When Sb (space group Cmce) is calculated with r²SCAN+D4, the shear modulus is 13 GPa and the Young's modulus is 32 GPa. Experiment gives Sb (R-3m) a Young's modulus of 77.911 GPa (polycrystal). Experiment gives Sb (trigonal, R-3m) a shear modulus of 20 GPa.
When Mn2RhCu4 (space group Cmmm) is calculated with r²SCAN, the shear modulus is 62 GPa and the Young's modulus is 163 GPa.
When Mg2CrTiN4 (space group C2/m) is calculated with r²SCAN, the shear modulus is 159 GPa and the Young's modulus is 381 GPa.
When NiLuO3 perovskite (space group P2_1/c) is calculated with r²SCAN+U, the shear modulus is 92 GPa and the Young's modulus is 239 GPa.
We ran GGA-PBEsol on TiMoMnRu3Ga2 (space group Cmme) and found that its shear modulus is 104 GPa and its Young's modulus is 272 GPa.
When Y2BiCl (space group P63/mmc) is calculated with r²SCAN, the shear modulus is 24 GPa and the Young's modulus is 63 GPa.
We ran r²SCAN on Fe2CaO4 (space group R-3m) and found that its shear modulus is 50 GPa and its Young's modulus is 135 GPa.
We ran GGA-PBEsol on κ-AlFe3C (space group Pm-3m) and found that its shear modulus is 144 GPa and its Young's modulus is 360 GPa.
When MnMgSiO4 olivine is calculated with r²SCAN+U+rVV10, the shear modulus is 64 GPa and the Young's modulus is 165 GPa.
When CdAs (space group Pbca) is calculated with r²SCAN, the shear modulus is 26 GPa and the Young's modulus is 69 GPa.
When Li3B4O6N (space group R3) is calculated with r²SCAN, the shear modulus is 135 GPa and the Young's modulus is 331 GPa.
When VScN2 (space group I4_1/amd) is calculated with GGA-PBEsol, the shear modulus is 168 GPa and the Young's modulus is 410 GPa.
We ran r²SCAN on RuZrO4 (space group I4_1md) and found that its shear modulus is 87 GPa and its Young's modulus is 231 GPa.
We ran r²SCAN on antifluorite Rh2P and found that its shear modulus is 93 GPa and its Young's modulus is 247 GPa.
When Ti2P (space group Pnma) is calculated with r²SCAN, the shear modulus is 92 GPa and the Young's modulus is 233 GPa.
We ran r²SCAN on TcW4 (space group P4_2/mmc) and found that its shear modulus is 144 GPa and its Young's modulus is 375 GPa.
When V2CuS4 (space group F-43m) is calculated with r²SCAN, the shear modulus is 42 GPa and the Young's modulus is 111 GPa.
We ran r²SCAN on Ti13Sc9N26 (space group C2/m) and found that its shear modulus is 152 GPa and its Young's modulus is 367 GPa.
We ran r²SCAN on Co8ZnMg7N8 (space group P-4m2) and found that its shear modulus is 40 GPa and its Young's modulus is 108 GPa.
We ran r²SCAN on MoC (space group P4_2mc) and found that its shear modulus is 255.3 GPa and its Young's modulus is 622 GPa.
We ran r²SCAN on NiCo4 (space group P2_1/m) and found that its shear modulus is 101 GPa and its Young's modulus is 263 GPa.
We ran r²SCAN on NbNa7O6 (space group P2_13) and found that its shear modulus is 22 GPa and its Young's modulus is 58 GPa.
When Cu2Mn5LiKAs5 (space group P4/nmm) is calculated with r²SCAN, the shear modulus is 23 GPa and the Young's modulus is 59 GPa.
We ran r²SCAN on Ti2CoSe4 (space group C2/m) and found that its shear modulus is 48 GPa and its Young's modulus is 117 GPa.
When Zr2W3Mn (space group P63/mmc) is calculated with r²SCAN, the shear modulus is 82 GPa and the Young's modulus is 215 GPa.
When TaHf2C2N (space group P4/nmm) is calculated with r²SCAN, the shear modulus is 202 GPa and the Young's modulus is 489 GPa.
When AsTeBr (space group F-43m) is calculated with r²SCAN+rVV10, the shear modulus is 12 GPa and the Young's modulus is 31 GPa.
We ran r²SCAN on AlBe2LiO4 (space group P3m1) and found that its shear modulus is 138 GPa and its Young's modulus is 331 GPa.
We ran r²SCAN on Be2IrMn (space group Fm-3m) and found that its shear modulus is 115 GPa and its Young's modulus is 287 GPa.
When RuSr3NaO6 (space group R-3c) is calculated with r²SCAN, the shear modulus is 60 GPa and the Young's modulus is 152 GPa.
When MoZrN (space group P4/nmm) is calculated with r²SCAN, the shear modulus is 145 GPa and the Young's modulus is 367 GPa.
We ran r²SCAN+rVV10 on TlAsTe2 (space group R-3m) and found that its shear modulus is 24 GPa and its Young's modulus is 59 GPa.